SOGGA predicts that the (11-20) face of Al1 Ca1 Cu2 (R-3m, No. 166) (12.6 Å film) has a calculated band gap of 0.00 eV.
WC gives the (0001) face of Ag3 Sn1 (P6_3/mmc, No. 194) (4.7 Å film) a surface energy of 0.91 J/m2.
DFT (PBEsol) predicts that Sn substituting for Hf (15-fold site) in Hf3Se (Cmcm) (1 in 18) has a density of states within about 0.4 eV of the Fermi level of 0.671 states/eV per atom.
r2SCAN meta-GGA predicts that neutral B in an interstitial position in Ni5 Si1 (Pmmn, No. 59) (24-atom cell) has a density of states within about 0.4 eV of the Fermi level of 0.860 states/eV per atom, a spin polarisation near the Fermi level of -21.55 % and a largest spin moment on one atom of 0.326 μB.
r2SCAN+SOC gives the (100) face of Mo5 Nb2 Ta1 (I4/mmm, No. 139) (4.5 Å film) a surface energy of 2.86 J/m2.
OFR2 gives Co-site Cd in PtCoO2 delafossite (1 in 7) (remark: doubtful: it includes the strain energy of another functional's geometry) a substitution energy of 2.92 eV.
PET-OMAD-S (machine-learned potential) gives the (0001) face of Ag3 Cu1 In3 (P6_3/mmc, No. 194) (11.2 Å film) a surface energy of 0.85 J/m2.
r2SCAN+rVV10 gives Au1 Ca1 P1 Sr1 (Cm, No. 8) a calculated band gap of 0.42 eV.
r2SCAN meta-GGA gives the (010) face of B1 Ga2 P3 (Cm, No. 8) (16.3 Å film) an electron affinity of 4.90 eV.
WC predicts that a neutral vacancy on the Ti sublattice in Pd4 Ti3 (R-3, No. 148) (28-atom cell, Pd-rich) (remark: doubtful: it includes the strain energy of another functional's geometry) has a defect formation energy of 0.63 eV.
DFT-LDA predicts that the (10-10) face of Al1 Ga2 Y6 (P-62m, No. 189) (6.7 Å film) has a density of states within about 0.2 eV of the Fermi level of 1.527 states/eV per atom.
DFT (PBEsol) predicts that Sr-site La in double perovskite Sr2CoMoO6 (I4/m, No. 87) (1 in 6) (remark: not the ground state) has a density of states within about 0.4 eV of the Fermi level of 0.317 states/eV per atom, a spin polarisation near the Fermi level of -76.73 %, a net spin moment of the cell of 8 μB and a largest spin moment on one atom of 2.464 μB.